crystal, theory, remark, Ga–V pair migration energy along [1-210] (Ru sites) [eV], Ga–V pair migration energy along [10-1-2] (Ru sites) [eV]
grain-boundary diffusion of Ga along the (10-11)[1-210] symmetric tilt boundary of hcp Ru, r²SCAN, this method missed its lab check, 1.93, 2.61